| crystal | symmetry | system | theory | result |
|---|---|---|---|---|
| ruthenium tetraphosphide (RuP4) | P41212 | temperature: 600, bands: hse06, carriers: holes, doping: 19 | AMSET without the carriers' screening of phonons (r2SCAN's bands fitted to HSE06's, with spin-orbit coupling) | S (AMSET, p = 10¹⁹ cm⁻³, T = 600 K) 501 μV K⁻¹; p-type PF_max (AMSET, 600 K) 78.0 μW/(cm K²); p-type PF_max (AMSET, best axis, 600 K) 86.2 μW/(cm K²); best-to-worst-axis S²σ ratio at 600 K from AMSET, at the hole concentration that maximises the best-axis S²σ 1.4; p-type zT_max at 600 K for an assumed κ_lat 1.97 |
| HgZnTe2 | I-42d | temperature: 600, bands: hse06, carriers: holes, doping: 19 | AMSET without the carriers' screening of phonons (r2SCAN's bands fitted to HSE06's, with spin-orbit coupling) | S (AMSET, p = 10¹⁹ cm⁻³, T = 600 K) 356 μV K⁻¹; p-type PF_max (AMSET, 600 K) 12.3 μW/(cm K²); p-type PF_max (AMSET, best axis, 600 K) 12.4 μW/(cm K²); best-to-worst-axis S²σ ratio at 600 K from AMSET, at the hole concentration that maximises the best-axis S²σ 1.0; p-type zT_max at 600 K for an assumed κ_lat 0.50 |
| WMoTe4 | Pmma | temperature: 600, bands: hse06, carriers: holes, doping: 19 | AMSET without the carriers' screening of phonons (r2SCAN's bands fitted to HSE06's, with spin-orbit coupling) | S (AMSET, p = 10¹⁹ cm⁻³, T = 600 K) 405 μV K⁻¹; p-type PF_max (AMSET, 600 K) 31.5 μW/(cm K²); p-type PF_max (AMSET, best axis, 600 K) 48.3 μW/(cm K²); best-to-worst-axis S²σ ratio at 600 K from AMSET, at the hole concentration that maximises the best-axis S²σ 50.6; p-type zT_max at 600 K for an assumed κ_lat 1.35 |
| Nb3Sb2Te5 | I-43m | temperature: 600, bands: hse06, carriers: holes, doping: 19 | AMSET without the carriers' screening of phonons (r2SCAN's bands fitted to HSE06's, with spin-orbit coupling) | S (AMSET, p = 10¹⁹ cm⁻³, T = 600 K) 508 μV K⁻¹; p-type PF_max (AMSET, 600 K) 75.0 μW/(cm K²); p-type PF_max (AMSET, best axis, 600 K) 75.0 μW/(cm K²); best-to-worst-axis S²σ ratio at 600 K from AMSET, at the hole concentration that maximises the best-axis S²σ 1.0; p-type zT_max at 600 K for an assumed κ_lat 2.18 |
| NaPbLaTe3 | Imm2 | temperature: 600, bands: hse06, carriers: holes, doping: 19 | AMSET without the carriers' screening of phonons (r2SCAN's bands fitted to HSE06's, with spin-orbit coupling) | S (AMSET, p = 10¹⁹ cm⁻³, T = 600 K) 416 μV K⁻¹; p-type PF_max (AMSET, 600 K) 14.4 μW/(cm K²); p-type PF_max (AMSET, best axis, 600 K) 28.9 μW/(cm K²); best-to-worst-axis S²σ ratio at 600 K from AMSET, at the hole concentration that maximises the best-axis S²σ 4.9; p-type zT_max at 600 K for an assumed κ_lat 0.52 |
| BaNiO2 | Cmcm | temperature: 600, bands: hse06, carriers: holes, doping: 19 | AMSET without the carriers' screening of phonons (r2SCAN's bands fitted to HSE06's, with spin-orbit coupling) | S (AMSET, p = 10¹⁹ cm⁻³, T = 600 K) 523 μV K⁻¹; p-type PF_max (AMSET, 600 K) 3.1 μW/(cm K²); p-type PF_max (AMSET, best axis, 600 K) 9.5 μW/(cm K²); best-to-worst-axis S²σ ratio at 600 K from AMSET, at the hole concentration that maximises the best-axis S²σ 740.8; p-type zT_max at 600 K for an assumed κ_lat 0.17 |
| CuIn5Te8 | I-4m2 | temperature: 600, bands: hse06, carriers: holes, doping: 19 | AMSET without the carriers' screening of phonons (r2SCAN's bands fitted to HSE06's, with spin-orbit coupling) | S (AMSET, p = 10¹⁹ cm⁻³, T = 600 K) 400 μV K⁻¹; p-type PF_max (AMSET, 600 K) 12.6 μW/(cm K²); p-type PF_max (AMSET, best axis, 600 K) 14.4 μW/(cm K²); best-to-worst-axis S²σ ratio at 600 K from AMSET, at the hole concentration that maximises the best-axis S²σ 1.6; p-type zT_max at 600 K for an assumed κ_lat 0.53 |
| CdSeS | P213 | temperature: 600, bands: hse06, carriers: holes, doping: 19 | AMSET without the carriers' screening of phonons (r2SCAN's bands fitted to HSE06's, with spin-orbit coupling) | S (AMSET, p = 10¹⁹ cm⁻³, T = 600 K) 438 μV K⁻¹; p-type PF_max (AMSET, 600 K) 18.8 μW/(cm K²); p-type PF_max (AMSET, best axis, 600 K) 18.8 μW/(cm K²); best-to-worst-axis S²σ ratio at 600 K from AMSET, at the hole concentration that maximises the best-axis S²σ 1.0; p-type zT_max at 600 K for an assumed κ_lat 0.70 |
| Li5SrMgBi2Sb | R3m | temperature: 600, bands: hse06, carriers: holes, doping: 19 | AMSET without the carriers' screening of phonons (r2SCAN's bands fitted to HSE06's, with spin-orbit coupling) | S (AMSET, p = 10¹⁹ cm⁻³, T = 600 K) 289 μV K⁻¹; p-type PF_max (AMSET, 600 K) 12.0 μW/(cm K²); p-type PF_max (AMSET, best axis, 600 K) 12.5 μW/(cm K²); best-to-worst-axis S²σ ratio at 600 K from AMSET, at the hole concentration that maximises the best-axis S²σ 1.1; p-type zT_max at 600 K for an assumed κ_lat 0.45 |
| Cd4SbP3 | Pc | temperature: 600, bands: hse06, carriers: holes, doping: 19 | AMSET without the carriers' screening of phonons (r2SCAN's bands fitted to HSE06's, with spin-orbit coupling) | S (AMSET, p = 10¹⁹ cm⁻³, T = 600 K) 355 μV K⁻¹; p-type PF_max (AMSET, 600 K) 14.9 μW/(cm K²); p-type PF_max (AMSET, best axis, 600 K) 18.3 μW/(cm K²); best-to-worst-axis S²σ ratio at 600 K from AMSET, at the hole concentration that maximises the best-axis S²σ 1.6; p-type zT_max at 600 K for an assumed κ_lat 0.59 |
| InAlSb2 | R3m | temperature: 600, bands: hse06, carriers: holes, doping: 19 | AMSET without the carriers' screening of phonons (r2SCAN's bands fitted to HSE06's, with spin-orbit coupling) | S (AMSET, p = 10¹⁹ cm⁻³, T = 600 K) 291 μV K⁻¹; p-type PF_max (AMSET, 600 K) 26.1 μW/(cm K²); p-type PF_max (AMSET, best axis, 600 K) 29.6 μW/(cm K²); best-to-worst-axis S²σ ratio at 600 K from AMSET, at the hole concentration that maximises the best-axis S²σ 1.5; p-type zT_max at 600 K for an assumed κ_lat 0.76 |
| BiCuOSe | P4/nmm | temperature: 600, bands: hse06, carriers: holes, doping: 19 | AMSET without the carriers' screening of phonons (r2SCAN's bands fitted to HSE06's, with spin-orbit coupling) | S (AMSET, p = 10¹⁹ cm⁻³, T = 600 K) 502 μV K⁻¹; p-type PF_max (AMSET, 600 K) 16.4 μW/(cm K²); p-type PF_max (AMSET, best axis, 600 K) 23.7 μW/(cm K²); best-to-worst-axis S²σ ratio at 600 K from AMSET, at the hole concentration that maximises the best-axis S²σ 9.6; p-type zT_max at 600 K for an assumed κ_lat 0.64 |
| PbSn2GeTe4 | Cm | - | AMSET without the carriers' screening of phonons (r2SCAN's bands fitted to HSE06's, with spin-orbit coupling) | S (AMSET, p = 10¹⁹ cm⁻³, T = 600 K) 309 μV K⁻¹; Fröhlich scattering rate for holes in the pristine material at 600 K 60.0 per ps; Fröhlich scattering fraction for holes in the impurity-free crystal at 600 K 74 %; σ (p = 10¹⁹ cm⁻³, 600 K, AMSET) 169 S/cm |
| Sr2ZnAs2 | Ibam | temperature: 600, bands: hse06, carriers: holes, doping: 19 | AMSET without the carriers' screening of phonons (r2SCAN's bands fitted to HSE06's, with spin-orbit coupling) | S (AMSET, p = 10¹⁹ cm⁻³, T = 600 K) 361 μV K⁻¹; p-type PF_max (AMSET, 600 K) 6.4 μW/(cm K²); p-type PF_max (AMSET, best axis, 600 K) 9.3 μW/(cm K²); best-to-worst-axis S²σ ratio at 600 K from AMSET, at the hole concentration that maximises the best-axis S²σ 3.3; p-type zT_max at 600 K for an assumed κ_lat 0.30 |
| CsPbSb | P3m1 | temperature: 600, bands: hse06, carriers: holes, doping: 19 | AMSET without the carriers' screening of phonons (r2SCAN's bands fitted to HSE06's, with spin-orbit coupling) | S (AMSET, p = 10¹⁹ cm⁻³, T = 600 K) 231 μV K⁻¹ |
| CaSn4Te5 | I4/m | temperature: 600, bands: hse06, carriers: holes, doping: 19 | AMSET without the carriers' screening of phonons (r2SCAN's bands fitted to HSE06's, with spin-orbit coupling) | S (AMSET, p = 10¹⁹ cm⁻³, T = 600 K) 344 μV K⁻¹; p-type PF_max (AMSET, 600 K) 46.8 μW/(cm K²); p-type PF_max (AMSET, best axis, 600 K) 55.0 μW/(cm K²); best-to-worst-axis S²σ ratio at 600 K from AMSET, at the hole concentration that maximises the best-axis S²σ 1.3; p-type zT_max at 600 K for an assumed κ_lat 1.55 |
| Mg3Cd5Se16 | P1 | temperature: 600, bands: hse06, carriers: holes, doping: 19 | AMSET without the carriers' screening of phonons (r2SCAN's bands fitted to HSE06's, with spin-orbit coupling) | S (AMSET, p = 10¹⁹ cm⁻³, T = 600 K) 460 μV K⁻¹; p-type PF_max (AMSET, 600 K) 15.4 μW/(cm K²); p-type PF_max (AMSET, best axis, 600 K) 18.9 μW/(cm K²); best-to-worst-axis S²σ ratio at 600 K from AMSET, at the hole concentration that maximises the best-axis S²σ 1.4; p-type zT_max at 600 K for an assumed κ_lat 0.68 |
| AgCu2TaSe4 | P-42m | temperature: 600, bands: hse06, carriers: holes, doping: 19 | AMSET without the carriers' screening of phonons (r2SCAN's bands fitted to HSE06's, with spin-orbit coupling) | S (AMSET, p = 10¹⁹ cm⁻³, T = 600 K) 456 μV K⁻¹; p-type PF_max (AMSET, 600 K) 22.5 μW/(cm K²); p-type PF_max (AMSET, best axis, 600 K) 27.5 μW/(cm K²); best-to-worst-axis S²σ ratio at 600 K from AMSET, at the hole concentration that maximises the best-axis S²σ 1.4; p-type zT_max at 600 K for an assumed κ_lat 0.85 |
| Ag3TaTe4 | P-43m | temperature: 600, bands: hse06, carriers: holes, doping: 19 | AMSET without the carriers' screening of phonons (r2SCAN's bands fitted to HSE06's, with spin-orbit coupling) | S (AMSET, p = 10¹⁹ cm⁻³, T = 600 K) 376 μV K⁻¹ |
| In5As3S3 | Pmm2 | - | AMSET without the carriers' screening of phonons (r2SCAN's bands fitted to HSE06's, with spin-orbit coupling) | S (AMSET, p = 10¹⁹ cm⁻³, T = 600 K) 308 μV K⁻¹; Fröhlich scattering rate for holes in the pristine material at 600 K 138.5 per ps |
| BiScTe3 | Pnma | temperature: 600, bands: hse06, carriers: holes, doping: 19 | AMSET without the carriers' screening of phonons (r2SCAN's bands fitted to HSE06's, with spin-orbit coupling) | S (AMSET, p = 10¹⁹ cm⁻³, T = 600 K) 398 μV K⁻¹; p-type PF_max (AMSET, 600 K) 6.7 μW/(cm K²); p-type PF_max (AMSET, best axis, 600 K) 17.8 μW/(cm K²); best-to-worst-axis S²σ ratio at 600 K from AMSET, at the hole concentration that maximises the best-axis S²σ 14.5; p-type zT_max at 600 K for an assumed κ_lat 0.33 |
| Cu3Au3Nb2Te8 | R3m | temperature: 600, bands: hse06, carriers: holes, doping: 19 | AMSET without the carriers' screening of phonons (r2SCAN's bands fitted to HSE06's, with spin-orbit coupling) | S (AMSET, p = 10¹⁹ cm⁻³, T = 600 K) 363 μV K⁻¹ |
| LiTlTe2 | I-42d | temperature: 600, bands: hse06, carriers: holes, doping: 19 | AMSET without the carriers' screening of phonons (r2SCAN's bands fitted to HSE06's, with spin-orbit coupling) | S (AMSET, p = 10¹⁹ cm⁻³, T = 600 K) 394 μV K⁻¹; p-type PF_max (AMSET, 600 K) 10.5 μW/(cm K²); p-type PF_max (AMSET, best axis, 600 K) 10.6 μW/(cm K²); best-to-worst-axis S²σ ratio at 600 K from AMSET, at the hole concentration that maximises the best-axis S²σ 1.0; p-type zT_max at 600 K for an assumed κ_lat 0.44 |
| Sr3LuBi3 | P213 | temperature: 600, bands: hse06, carriers: holes, doping: 19 | AMSET without the carriers' screening of phonons (r2SCAN's bands fitted to HSE06's, with spin-orbit coupling) | S (AMSET, p = 10¹⁹ cm⁻³, T = 600 K) 229 μV K⁻¹; p-type PF_max (AMSET, 600 K) 8.4 μW/(cm K²); p-type PF_max (AMSET, best axis, 600 K) 8.4 μW/(cm K²); best-to-worst-axis S²σ ratio at 600 K from AMSET, at the hole concentration that maximises the best-axis S²σ 1.0; p-type zT_max at 600 K for an assumed κ_lat 0.38 |
| Rb2LiSb | P63/mmc | temperature: 600, bands: hse06, carriers: holes, doping: 19 | AMSET without the carriers' screening of phonons (r2SCAN's bands fitted to HSE06's, without spin-orbit coupling) | S (AMSET, p = 10¹⁹ cm⁻³, T = 600 K) 479 μV K⁻¹; p-type PF_max (AMSET, 600 K) 4.4 μW/(cm K²); p-type PF_max (AMSET, best axis, 600 K) 5.9 μW/(cm K²); best-to-worst-axis S²σ ratio at 600 K from AMSET, at the hole concentration that maximises the best-axis S²σ 4.2; p-type zT_max at 600 K for an assumed κ_lat 0.23 |
| CuAuWTe4 | Ama2 | - | AMSET without the carriers' screening of phonons (r2SCAN's bands fitted to HSE06's, with spin-orbit coupling) | S (AMSET, p = 10¹⁹ cm⁻³, T = 600 K) 409 μV K⁻¹; Fröhlich scattering rate for holes in the pristine material at 600 K 21.7 per ps |
| CdSb2 | P21/c | - | AMSET without the carriers' screening of phonons (r2SCAN's bands fitted to HSE06's, with spin-orbit coupling) | S (AMSET, p = 10¹⁹ cm⁻³, T = 600 K) 309 μV K⁻¹; Fröhlich scattering rate for holes in the pristine material at 600 K 40.4 per ps |
| CdGe6Te7 | R3 | temperature: 600, carriers: holes, doping: 19 | AMSET, without screening, in r2SCAN with spin-orbit coupling | S (AMSET, p = 10¹⁹ cm⁻³, T = 600 K) 406 μV K⁻¹ |
| LaAsSe | Pnma | temperature: 600, bands: hse06, carriers: holes, doping: 19 | AMSET without the carriers' screening of phonons (r2SCAN's bands fitted to HSE06's, with spin-orbit coupling) | S (AMSET, p = 10¹⁹ cm⁻³, T = 600 K) 572 μV K⁻¹; p-type PF_max (AMSET, 600 K) 7.7 μW/(cm K²); p-type PF_max (AMSET, best axis, 600 K) 12.9 μW/(cm K²); best-to-worst-axis S²σ ratio at 600 K from AMSET, at the hole concentration that maximises the best-axis S²σ 2.9; p-type zT_max at 600 K for an assumed κ_lat 0.38 |